Crystal  Space group  Case  Method  Remark  Result
hexagonal CdSe  P6₃mc  Zn substituting for Cd at the I2 intrinsic stacking fault on (0001), q = 0  PBEsol on rescaled r2SCAN geometries (VASP)  not checked against measurements  segregation energy at the site closest to the fault plane (negative = bound) -0.005 eV; ΔE_seg (most favorable site near the fault, negative = segregation favored) -0.008 eV
hexagonal SiC  P6₃mc  O_C at the (4,4) quadruple Shockley stacking fault (4SSF) on (0001), 4H, Zhdanov sequence towards the Si face, q = 0  PBEsol on rescaled r2SCAN geometries (VASP)  not checked against measurements; a lower structure may be missing  E_seg (site nearest the SF plane vs. bulk k site, negative = bound) -0.029 eV; energy of segregation from the cubic site of the bulk crystal to the preferred site close to the fault (negative when bound) -0.459 eV